compound	space group	theory	static dielectric constant κ	expt.
F6Ra2Zn	Fm-3m	r2SCAN	14	-
Ac2C4O6	C2/m	r²SCAN+rVV10	10	-
post-perovskite F3NaZn	Cmcm	r2SCAN	8	-
BaS2	C2/c	r2SCAN	9	-
AsBeLi	P4/nmm	r2SCAN	15	-
AcKO2	R-3m	r²SCAN+rVV10	16	-
LiAl(CN2)2	I-42d	r²SCAN+D4	5	-
BBaHO2	P21/c	r2SCAN	9	-
TeZn	P6422	r²SCAN+rVV10	16	TeZn (F-43m): static permittivity = 9.7
As2ReRhTe2	P21	r²SCAN+rVV10	32	-
ClNbO4	P21	r²SCAN+rVV10	34	-
ClO3RbU	P21/m	r2SCAN	10	-